Computed values

According to r²SCAN+rVV10 with HSE06 band edges, orthorhombic KNbO₃(010) on top of cubic HfO₂(110) has a valence band offset ΔEv (positive if lower in HfO₂) of -0.84 eV and a conduction band offset ΔEc (positive if lower in HfO₂) of -2.98 eV.
At the r²SCAN with hybrid band edges level, a-La₀.₅Y₀.₅O₀.₉₁N₀.₃₉/GaN (remark: a learned potential made the glass) shows a valence band offset (barrier for holes from GaN into La₀.₅Y₀.₅O₀.₉₁N₀.₃₉) of -0.515 eV.
At the r2SCAN meta-GGA level, N in place of Ge at the interface of NiGe(010) on Ge(001) (1.55×10¹⁴ per cm²) (remark: another sort of site lies lower; an idealized interface; this method failed its lab check) shows an energy change on moving the impurity from the main interface site to the Ni site in the bulk of NiGe of 0.53 eV and an energy change on moving the impurity from the main interface site to the Ge site in the bulk of NiGe of 1.85 eV.
According to r2SCAN meta-GGA, a film of TaNi₃ on GaN(101̄0) has an interfacial energy per unit area (γ_int) of 1.67 J/m².